ordered Hf0.5Ti0.5Ge (Amm2)
functional: rev-vdW-DF2
D(E) averaged from about 0.2 eV below to about 0.2 eV above EF: 0.445 states/eV per atom
mean Fermi velocity ⟨vF⟩: 4.315 10⁵ m/s

ordered Sn0.5Si0.125Ge0.375 (Cm)
functional: DFT-r2SCAN
mean atomic volume: 28.5 A^3/atom

PbSi7C8 (P3m1)
functional: GFN1-xTB (tight binding)
mean atomic volume: 11.9 A^3/atom

ScSi2NbO8 (I-4m2), -3.6% biaxial strain in (110), no Poisson relaxation
functional: LAK
effective mass of electrons: 1.89 m_e